Computed values

When gaseous Si(CH2Ph)(OMe)3 (name: (benzyl)trimethoxysilane) is calculated with binary-encounter-Bethe (BEB) theory on Hartree-Fock orbitals with an ωB97M-V threshold (remark: not checked against measurements), the electron-impact ionization rate coefficient (Maxwellian electrons, kT = 2 eV) is 7.3e-16 m³/s, the electron-impact ionization rate coefficient (Maxwellian electrons, kT = 3 eV) is 5.3e-15 m³/s, the electron-impact ionization rate coefficient (Maxwellian electrons, kT = 5 eV) is 3.4e-14 m³/s and the electron-impact ionization rate coefficient (Maxwellian electrons, kT = 10 eV) is 1.9e-13 m³/s.
When a Ga atom (bonded to 4 O; 3.98 Å from the defect) at interstitial H (charge -1; as H on metal; nearest metals Ga at 1.6 Å, Ga at 2.1 Å, Ga at 2.9 Å, Zn at 3.1 Å and Zn at 3.2 Å) in amorphous gallium-zinc oxide (2:1 Ga:Zn) is calculated with LAK on r2SCAN geometries (remark: such values missed their lab check; a learned potential made the glass; usually not the lowest form at this charge; includes a lasting rearrangement of the glass), the quadrupole coupling C_Q of ⁷¹Ga is 5.6 MHz.
We ran scalar-relativistic r2SCAN on the isolated neutral Br–Xe diatomic system (lowest electronic state found, relative to the separate atoms) (remark: not checked against measurements) and found that its interaction energy (1.3 Å apart) is 79.57 eV, its interaction energy (1.4 Å apart) is 55.45 eV, its interaction energy (1.5 Å apart) is 38.76 eV, its interaction energy (1.6 Å apart) is 27.28 eV, its interaction energy (1.8 Å apart) is 13.65 eV and its interaction energy (2 Å apart) is 6.650 eV.
When O₂ adsorbed on the Ir(111) surface precovered with 2.9 × 10^14 PF₃/cm² (1.03 nm² cell) is calculated with rev-vdW-DF2, the shortest bond from adsorbate O to surface Ir is 1.98 Å and the O-O bond length within the adsorbate is 1.41 Å.
When the gas-phase dissociative ionization e⁻ + NEtMe → NEt⁺ (rearranged) + CH3 + 2 e⁻ (parent molecule: ethylmethylaminyl radical) is calculated with r2SCAN-D4//ωB97X-D3(BJ) (remark: not checked against measurements), the thermochemical threshold energy at 0 K is 9.79 eV.
We ran HSE06 on r2SCAN geometries on an O atom (neighbours Ga at 1.82 Å (which has 4 O), Ga at 1.90 Å (5 O), In at 2.40 Å (6 O), In at 2.45 Å (4 O); 2.19 Å from the defect) at an O vacancy (charge +1; the missing O was bonded to 2 In, 1 Ga and 1 Zn; nearest metals In at 1.7 Å, In at 1.9 Å, Ga at 2.2 Å, Zn at 3.0 Å and Ga at 3.4 Å) in In-Ga-Zn oxide (amorphous, 3:1:2 metal atomic ratio) (remark: a learned potential made the glass; it may ionize in a larger cell; this form is never the stable one in HSE06) and found that its net s spin on the atom (in its PAW sphere) is 0.009 electrons and its net p spin on the atom (in its PAW sphere) is 0.072 electrons.
We ran CCSD(T)//ωB97X-D3(BJ) on the gas-phase dissociation AlMe2(CF3) → AlMe2 + CF3 (remark: not checked against measurements) and found that its bond dissociation energy at 0 K is 3.60 eV.
When a Ga atom (neighbours O at 1.82, 1.83, 1.83 and 1.86 Å; nearest metal Zn at 3.08 Å) in low-density non-crystalline InGaZnO₄ (mass density 5.53 g/cm³) (defect-free, quenched sample 3) is calculated with r2SCAN ΔSCF (remark: not checked against measurements; a learned potential made the glass), the core-level Ga 2p binding-energy shift (relative to its element's mean in the defect-free film) is -0.29 eV.
When Ti_Al at the 180° (21-30) domain wall in wurtzite AlN (an IDB* with a kink every 2½ cells, whose step moves those kinks, charge +1, one defect per 82 Å² of wall) is calculated with LDA on r2SCAN+rVV10 geometries (remark: not checked against measurements; uncorrected for its images' field, which can attract the wall), the binding energy to the wall (positive if they attract) is 0.097 eV and the size of its energy difference between the two domains is 0.000 eV.
We ran LAK ΔSCF on r2SCAN geometries on an In atom (neighbours O at 2.03, 2.07, 2.12, 2.15 and 2.26 Å; nearest metal Ga at 2.97 Å) in In-Ga-Zn oxide (amorphous, 1:4:1 metal atomic ratio) (defect-free, quenched sample 1) (remark: not checked against measurements; a learned potential made the glass) and found that its core-level In 3d binding-energy shift (relative to its element's mean in the defect-free film) is 0.02 eV.
We ran ωB97M-V//ωB97X-D3(BJ) on the product adduct in the gas-phase ligand-exchange reaction of RhCl₃ with BH₃ to give RhHCl₂ and BH₂Cl (singlet) (remark: not checked against measurements; a ground state's spin is unsure) and found that its enthalpy at 298 K relative to the separated reactants is -233.4 kJ/mol.
When gaseous WBr2⁻ (sextet, anion of: tungsten dibromide) is calculated with PBE0-D3(BJ)//ωB97X-D3(BJ) (remark: a ground state's spin is unsure), the electronic energy of the quartet relative to the sextet is 0.53 eV.
When the gas-phase dissociative electron attachment e⁻ + HNEtMe → CH3NHCHCH3⁻ + H (parent molecule: ethylmethylamine) is calculated with ωB97M-V//ωB97X-D3(BJ) (remark: not checked against measurements), the thermochemical threshold energy at 0 K is 4.26 eV.
We ran r2SCAN-D4/SMD//B3LYP-D4 with no outer waters and a literature proton hydration energy on aqueous H⁺ dissociation ([CuF₂(H₂O)₄] = [CuF₂(OH)(H₂O)]⁻ + 2 H₂O + H⁺) (remark: the same calculation in ωB97M-V/SMD missed its lab check; the method's mean absolute error on like measurements is 4.0 log units) and found that its pKa at 25 °C is 8.9.
When the recoil ejection of AlF from the surface of fluorinated α-Al2O3(0001), with 15.3 bridging F per nm² (kick along the outward normal to the group AlF as a whole with ligands that it shared with its neighbours, which has 3 Al-O, 2 Al-F and 1 F-Al bonds to the surface and whose Al lies 0.84 Å below the highest atom, 1.37 nm² cell at 0 K, one trajectory after a recoil of 7.416 eV) is calculated with r2SCAN molecular dynamics (remark: may be off, as the trajectory didn't conserve energy well), the greatest force pulling the AlF back is 5.86 eV/Å, the rise of the AlF at the greatest force is 0.420 Å, the angle of its flight from the normal (as the AlF3 comes clear) is 28 degrees, the kinetic energy of its lateral motion (as the AlF3 comes clear) is 0.15 eV, the kinetic energy of its rotation and vibration (as the AlF3 comes clear) is 0.84 eV and the kinetic energy of the slab (as the AlF3 comes clear) is 0.67 eV.
We ran r2SCAN-D4//ωB97X-D3(BJ) on the gas-phase dissociation HfCl3(StBu) → HfCl2(StBu) + Cl (remark: not checked against measurements) and found that its bond dissociation energy at 0 K is 5.30 eV.
We ran harmonic transition-state theory on optB88-vdW//rev-vdW-DF2 on Ni(acac)2* + H* → Ni(acac)* + Hacac* on Ni(111) (Hacac: acetylacetone (enol), acac: acetylacetonate) (remark: the same calculation in rev-vdW-DF2 missed its lab check on barriers; close to its periodic image, so may depend on the cell's size; the saddle is only one stage's, and another may be higher; DFT didn't follow the whole path) and found that its log10 of the forward rate constant in s⁻¹ (200 °C, per site at unit coverages) is 1.6, its log10 of the forward rate constant in s⁻¹ (300 °C, per site at unit coverages) is 3.9, its log10 of the forward rate constant in s⁻¹ (400 °C, per site at unit coverages) is 5.5 and its log10 of the backward rate constant in s⁻¹ (300 °C, per site at unit coverages) is 9.0.
When the gas-phase dissociative ionization e⁻ + InMe(vinyl) → In(vinyl) + CH3⁺ + 2 e⁻ is calculated with r2SCAN-D4//ωB97X-D3(BJ) (remark: not checked against measurements), the thermochemical threshold energy at 0 K is 11.19 eV.
When the acid ionization C₅H₁₂NO₂S⁺(aq) ⇌ H⁺(aq) + C₅H₁₁NO₂S(aq) (ligand, in any protonation state: L-methioninate) is calculated with ωB97M-V/SMD//B3LYP-D4 with 12 explicit outer waters plus a DLPNO-CCSD(T) correction found without them (remark: the method's mean absolute error on like measurements is 1.0 log units), the pKa at 25 °C is 0.9.
When the electron-attachment-induced fragmentation of vapor-phase CClBr into CBr⁻ and neutral Cl is calculated with CCSD(T)//ωB97X-D3(BJ) (remark: not checked against measurements), the thermochemical threshold energy at 0 K is 1.88 eV.
When BaCuP [P6₃/mmc, hexagonal] (r2SCAN structure) is calculated with r2SCAN+SOC + Boltzmann transport with a constant mean free path (remark: not checked against measurements), the transverse orbital magnetoresistance Δρ/ρ (averaged over three axes, with field times mean free path at 100 T nm) is 1.5 %, the transverse orbital magnetoresistance Δρ/ρ (averaged over three axes, with field times mean free path at 1000 T nm) is 99 %, the longitudinal orbital magnetoresistance Δρ/ρ (averaged over three axes, with field times mean free path at 100 T nm) is 0.050 % and the longitudinal orbital magnetoresistance Δρ/ρ (averaged over three axes, with field times mean free path at 1000 T nm) is 1.4 %.
When interstitial Ar in rutile SnO2 [P42/mnm] is calculated with HSE06, the distance from the Ar atom to its nearest neighbour, Sn (charge +2) is 2.47 Å and the distance from the Ar atom to its nearest neighbour, O (charge 0) is 2.36 Å.
We ran ωB97M-V/C-PCM//B3LYP-D4 on Si-Si bond cleavage in Si(OH)F₂-SiH₃ (a cluster model of silicon) by HF in aqueous solution (3 further explicit waters, etchant at 1 mol/L, associative path) (remark: this method missed its lab check; the change with temperature is unreliable) and found that its log10 of the Eyring rate per bond in s⁻¹ (80 °C, 1 mol/L of etchant) is -5.0.
When the abstraction reaction AlCl₃ + H → AlCl₂ + HCl in the gas phase is calculated with ωB97X-D3(BJ), the Hirshfeld charge on the Al in the first product is 0.41 e, the H-Cl distance (new bond in the second product) is 1.28 Å and the H-Cl Mayer bond order (new bond in the second product) is 0.99.